Calculated properties

* Ni3AgSn3 (No. 8): DFT (r2SCAN) D(E) averaged from about 0.2 eV below to about 0.2 eV above EF 0.492 states/eV per atom
* Hf5TaAlC3 (P3m1): r2SCAN-L D(E) averaged from about 0.2 eV below to about 0.2 eV above EF 0.537 states/eV per atom
* Hf2V3Co (No. 166), P = 15 GPa: SCAN D(E) averaged from about 0.2 eV below to about 0.2 eV above EF 0.748 states/eV per atom
* NbWRu2Co2 (No. 44): TM D(E) averaged from about 0.2 eV below to about 0.2 eV above EF 1.209 states/eV per atom, spin polarization around the Fermi energy -10.19 %, max. atomic spin moment ms 1.260 Bohr magnetons
* Ni2Cu (No. 164), +0.75% equibiaxial strain in (0001): LDA (VWN) D(E) averaged from about 0.2 eV below to about 0.2 eV above EF 1.394 states/eV per atom, average Fermi velocity 2.399 10⁵ m/s, spin polarization around the Fermi energy -66.55 %, max. atomic spin moment ms 0.448 Bohr magnetons
* Ir2Co3Ag (P3m1): PBEsol+SOC D(E) averaged from about 0.2 eV below to about 0.2 eV above EF 1.119 states/eV per atom, max. atomic spin moment ms 1.725 Bohr magnetons, largest magnitude of the atomic orbital moment μL 0.107 Bohr magnetons
* HfIr (No. 123): r2SCAN+SOC D(E) averaged from about 0.2 eV below to about 0.2 eV above EF 0.688 states/eV per atom
* Sc6O (No. 162), -2.4% equibiaxial strain in (0001): DFT (PBEsol) D(E) averaged from about 0.2 eV below to about 0.2 eV above EF 1.499 states/eV per atom, E(ε) − E(0) 12.53 meV/atom, mean in-plane stress σ∥ (positive = tensile) -4.104 GPa
* BaSrMg2In6 (C222), -4.5% biaxial strain in the (001) plane: TM D(E) averaged from about 0.2 eV below to about 0.2 eV above EF 0.355 states/eV per atom
* CdCoO2 (No. 123): LDA (VWN) D(E) averaged from about 0.2 eV below to about 0.2 eV above EF 1.198 states/eV per atom, average Fermi velocity 1.004 10⁵ m/s, spin polarization around the Fermi energy -95.89 %, max. atomic spin moment ms 2.575 Bohr magnetons
* fluorite AmO2: r2SCAN-L (remark: doubtful) D(E) averaged from about 0.2 eV below to about 0.2 eV above EF 0.786 states/eV per atom, average Fermi velocity 2.225 10⁵ m/s, spin polarization around the Fermi energy 100 %
* RuTi2O6 (P312): HLE17 D(E) averaged from about 0.2 eV below to about 0.2 eV above EF 0.311 states/eV per atom, spin polarization around the Fermi energy -100 %, max. atomic spin moment ms 1.400 Bohr magnetons